Computed values

Task: estimate the r2SCAN result for Sn2PbSe2Te(11-20) [P3m1] (6.5 Å thin film).
Answer: ionization potential 4.59 eV

Task: estimate the r2SCAN result for a Eu atom occupying an Y lattice site in RhYSr3O6 [R-3c] (1 of 4 replaced).
Answer: net spin moment of the cell 6 μB and largest spin moment on one atom 6.142 μB

Task: estimate the PBEsol result for a Sb atom occupying a Mo lattice site in wolframite-type nickel(II) molybdate (1 of 4 replaced) (remark: not the ground state).
Answer: net spin moment of the cell 7 μB and largest spin moment on one atom 1.441 μB

Q: What does HSE06 give for B2NP(100) [Pmn21] (12.9 Å thin film)?
A: The mean distance to the nearest neighbour is 1.635 Å, the distance between the film's outermost nuclei is 12.16 Å and the shortest distance between two atoms is 1.433 Å.

Q: What does HSE06 give for a neutral Pd vacancy in PdZrF6 [R-3] (32-atom cell)?
A: The density of states within about 0.4 eV of the Fermi level is 0.230 states/eV per atom.

Q: What does rev-vdW-DF2 give for Zr3C2 [R-3m]?
A: The density of states within about 0.4 eV of the Fermi level is 0.540 states/eV per atom.

Q: What does HSE06 give for Al2GaPSb2(010) [Cm] (4.2 Å thin film)?
A: The surface energy is 0.52 J/m².

Task: estimate the MS-PBEl result for a Ta atom occupying a Hf lattice site in Rh3HfGe2 [P63/mmc] (1 of 6 replaced).
Answer: density of states within about 0.4 eV of the Fermi level 0.314 states/eV per atom

Q: What does r2SCAN+rVV10 give for a Cr atom occupying a Co lattice site in HfCoF6 [Fm-3m] (1 of 4 replaced) (remark: doubtful: the run may have ended in a false, metastable or unconverged electronic or spin state)?
A: The substitution energy is -2.27 eV.

Q: What does r2SCAN give for BaGeTe3 [P-1] (remark: doubtful: it relaxed to a cell whose proportions differ from the given one's by over 8%)?
A: The volume is 38.7 Å³ per atom.

Task: estimate the HSE03 result for the (001) surface of FeCo4Ni7 [P-1] (12.0 Å film).
Answer: calculated band gap 0.00 eV

Q: What does HSE06 give for GaIn3SeS3 [Pm]?
A: The calculated widest gap near the Fermi level is 2.256 eV and the calculated gap between filled and empty levels is 2.256 eV.

Task: estimate the MACE-MPA-0 (machine-learned potential) result for ZrLa2CaO6(11-20) [R-3] (11.9 Å thin film).
Answer: surface energy 0.83 J/m²

Q: What does OFR2 give for NiVP [P-62m] (remark: doubtful: the average over energy may be far from the value at the Fermi level itself, and can even change the other way)?
A: The density of states within about 0.4 eV of the Fermi level is 0.901 states/eV per atom.

Q: What does HISS give for Ag substituting for Ni in Ni2SiO4 [Fd-3m] (1 in 8) (remark: doubtful)?
A: The calculated widest gap near the Fermi level is 2.350 eV.

Q: What does PBEsol give for Ga7P4As3 [Cm]?
A: The calculated widest gap near the Fermi level is 1.136 eV and the calculated gap between filled and empty levels is 1.136 eV.